HfZrO4 (Pc), La on Zr's site next to W on Hf's site, polar orthorhombic phase, Hf and Zr in alternate (001) planes, charge -1, spin 1, about C1 symmetry, nucleus: W with 7 O at 1.93 to 2.26 Å, part of the defect and with the most spin by PBEsol on HSE06 geometries (remark: transition-metal guests' couplings missed their lab check; much of the isotropic part may be the PAW potential's error; the PAW potential made test molecules' isotropic parts too large; the orbital term is left out, and may be large; the isotropic part lacks core polarization) => isotropic ¹⁸³W hyperfine coupling a -109 MHz
HfO2 (Pca21), W on Hf's site, charge +1, spin 1/2, about C1 symmetry, nucleus: W with 7 O at 1.93 to 2.20 Å, part of the defect and with the most spin by PBEsol on HSE06 geometries (remark: transition-metal guests' couplings missed their lab check; much of the isotropic part may be the PAW potential's error; the PAW potential made test molecules' isotropic parts too large; the electron may be partly the host's own; the orbital term is left out, and may be large; the isotropic part lacks core polarization) => isotropic ¹⁸³W hyperfine coupling a -113 MHz